## Li4Mg2CS2 in P-3m1
HSE06 results
calculated minimum direct energy gap: 2.54 eV

## HgZnSiTe4 in I-4
r²SCAN+rVV10 results
calculated minimum direct energy gap: 1.06 eV

## SbIO6 in R-3
HSE06 results
calculated minimum direct energy gap: 2.98 eV

## Li2BiI2 in P-3m1
r²SCAN+rVV10 results
calculated minimum direct energy gap: 0.75 eV

## La2NI2Br in Ibam
HSE06 results
calculated minimum direct energy gap: 3.66 eV

## Sr2MgP2 in Cmc2_1
HSE06 results
calculated minimum direct energy gap: 2.21 eV

## K4CdAs2 in R-3m
HSE06 results
calculated minimum direct energy gap: 1.37 eV

## Hg2As2O7 in C2/c
r²SCAN results
calculated minimum direct energy gap: 0.84 eV

## Zn2SbBF4 in Pna21
HSE06 results
calculated minimum direct energy gap: 3.45 eV

## K3PO2S2 in Cmc21
HSE06 results
calculated minimum direct energy gap: 4.17 eV

## KNb(BO3)2 in R-3c
r²SCAN+rVV10 results
calculated minimum direct energy gap: 3.17 eV

## NaMgPO4 in I-4
r²SCAN results
calculated minimum direct energy gap: 5.66 eV

## Ba3AsBr3 in Pmmm
r²SCAN+rVV10 results
calculated minimum direct energy gap: 1.42 eV

## LiTl2ScCl6 in R-3
HSE06 results
calculated minimum direct energy gap: 5.05 eV

## SrS4O13 in C2/c
HSE06 results
calculated minimum direct energy gap: 6.96 eV

## L-SbOF in Pnma
HSE06 results
calculated minimum direct energy gap: 4.88 eV

## sinhalite (MgAlBO4)
HSE06 results
calculated minimum direct energy gap: 8.41 eV

## K2Lu2HfO6 in C2/m
HSE06 results
calculated minimum direct energy gap: 5.89 eV

## Rh2O3 in Pbcn
HSE06 results
calculated minimum direct energy gap: 2.54 eV
lab value: Rh2O3 (III, Pbca): band gap = 1.2 eV

## CdSiN2 in Pmc2_1
HSE06 results
calculated minimum direct energy gap: 2.48 eV
mass per unit volume: 5.93 g/cc

## LiBaP in P6_3/mmc
HSE06 results
calculated minimum direct energy gap: 1.68 eV
mass per unit volume: 3.82 g/cc
energy above the convex hull of competing phases: -46 meV atom⁻¹

## BeAs2 in I4_1/amd
HSE06 results
calculated minimum direct energy gap: 0.21 eV

## RbKPdTe2 in Pmmn
HSE06 results
calculated minimum direct energy gap: 1.99 eV

## Cs2HgTiCl6 in Fm-3m
HSE06 results
calculated minimum direct energy gap: 1.33 eV

## Hg2SO4 (mercurous sulphate) in C2
HSE06 results
calculated minimum direct energy gap: 4.08 eV

## CuScTe2 in P3m1
HSE06 results
calculated minimum direct energy gap: 1.50 eV

## RbBe2F5 in P321
HSE06 results
calculated minimum direct energy gap: 9.40 eV

## H5IO3 in Pna2_1
r²SCAN+D4 results
calculated minimum direct energy gap: 2.43 eV

## SrB2H6 in R3m
HSE06 results
calculated minimum direct energy gap: 5.64 eV

## TiSiO4 in Cmmm
HSE06 results
calculated minimum direct energy gap: 2.67 eV

## NaTaN2 in R-3m
HSE06 results
calculated minimum direct energy gap: 2.93 eV

## Li2S (dilithium sulfide) in P4/nmm
r²SCAN results
calculated minimum direct energy gap: 4.36 eV